DFT results

Compound & Functional & Remark & Lowest hopping diffusion barrier [eV] \\
\hline
isolated W_ad on Cu(100) with a 1/4 ML Cl adlayer & GGA-PBEsol & not checked against measurements; the adatom is metastable, as it's lower once it enters or rearranges the surface; it may sink or react before it hops; functionals disagree on its spin; the added element's arrangement is assumed & 0.589 \\